| formula | system | theory | remark | XPS chemical shift ΔEb of the Ga 2p level relative to its mean in the defect-free film [eV] |
|---|---|---|---|---|
| amorphous InGaZnO4 cooled from the melt at 270 K/ps | Ga atom (neighbours O at 1.80, 1.81, 1.87 and 1.88 Å; nearest metal Zn at 2.91 Å; 2.34 Å from the defect) at interstitial H (charge +1; as a hydroxyl; nearest metals Ga at 2.3 Å, Ga at 2.7 Å, Zn at 2.7 Å, In at 2.8 Å and Zn at 3.0 Å) | LAK ΔSCF on r2SCAN geometries | not checked against measurements; a learned potential made the glass; without the cell's charged background, about 0.2 eV higher per unit of positive charge | 0.43 |